First-principles data

Calculations on Cu migration by the vacancy mechanism in TaSi2 (P6222) (on Si's site, paired with a vacancy of Si, rich limits set by the pure elements or spontaneous vacancies, ignoring other compounds) with RPBE on r²SCAN geometries (remark: the same calculation in r2SCAN missed its lab check; diffusion in real samples may be far faster) yield a diffusion activation energy at the equilibrium vacancy concentration under Ta-rich conditions of 2.22 eV and a diffusion activation energy at the equilibrium vacancy concentration under Si-rich conditions of 2.89 eV.

Calculations on Ag migration by the vacancy mechanism in W2C (P-31m) (on W's site, paired with a vacancy of W, rich limits set by the pure elements or spontaneous vacancies, ignoring other compounds) with optB86b-vdW on r²SCAN geometries (remark: the same calculation in r2SCAN missed its lab check; diffusion in real samples may be far faster) yield a diffusion activation energy at the equilibrium vacancy concentration under W-rich conditions of 4.47 eV and a diffusion activation energy at the equilibrium vacancy concentration under C-rich conditions of 4.39 eV.

With r²SCAN, we obtain for vacancy-assisted Co migration in TaN (P6̄m2, hexagonal) (at a Ta lattice site with a paired Ta vacancy, rich limits bounded by the pure elements or by spontaneously forming vacancies, no competing compounds included) (remark: this method missed its lab check; diffusion in real samples may be far faster) a diffusion activation energy at the equilibrium vacancy concentration under Ta-rich conditions of 5.98 eV and a diffusion activation energy at the equilibrium vacancy concentration under N-rich conditions of 3.33 eV.

Calculations on vacancy-assisted Pt migration in WSi₂ (I4/mmm, tetragonal) (at a W lattice site with a paired W vacancy, rich limits bounded by the pure elements or by spontaneously forming vacancies, no competing compounds included) with optB86b-vdW on r²SCAN geometries (remark: the same calculation in r2SCAN missed its lab check; may not be converged with the cell's size; an upper bound; diffusion in real samples may be far faster) yield a diffusion activation energy at the equilibrium vacancy concentration under W-rich conditions of 8.81 eV and a diffusion activation energy at the equilibrium vacancy concentration under Si-rich conditions of 7.89 eV.